Simulation summary

We ran r²SCAN with semicore states on a Ga atom (bonded to 4 O at 1.83 to 1.88 Å) in In-Ga-Zn oxide (amorphous, 1:3:6 metal atomic ratio) (melt-quench model no. 1, without defects) (remark: such values missed their lab check; a learned potential made the glass) and found that its C_Q (e²qQ/h) of ⁷¹Ga is 20.7 MHz.

We ran rev-vdW-DF2 on the elementary step SiClI2* → SiClI* + I* at the Ni/Si-terminated (111) surface of NiSi (remark: not checked against measurements; the surface itself rearranges; a bond is so stretched that an adsorbate may be little more than its pieces) and found that its reaction energy with each species adsorbed separately is -0.74 eV.

When a surface Al atom (bonded to 3 O, and to C of the adsorbate; 0.8 Å below the adsorbate-free surface's top heavy atom) beside intact adsorbed CF2 on amorphous Al2O3 with 7.2 OH per nm² (coverage 0.90 per nm²) is calculated with HSE06 ΔSCF on r²SCAN+rVV10 geometries (remark: its lab check passed, but had no case like this; one small patch, and a learned potential made the glass; the surface is metastable, as it has a lower form; its calibration, in a metal, may not carry over; at best metastable, as a reacted form is lower; a bond of the surface opens), the Al 2p3/2 core ionization energy (relative to the vacuum level of the surface with no adsorbate, calibrated using one experimental peak) is 78.79 eV.

When Ru-doped Σ13 (431)[-111] symmetric tilt grain boundary in fcc Cu (most favorable segregation site, 1 solute per 0.98 nm²) is calculated with r2SCAN meta-GGA, the r_min(Ru–Cu) measured from the solute is 2.52 Å, the atoms-in-molecules (AIM) charge of the Ru solute atom is -0.13 e, the on-site moment of the Ru solute by Hirshfeld population analysis is 0.58 Bohr magnetons and the atomic volume of the Ru solute (Voronoi) is 13.9 Å³.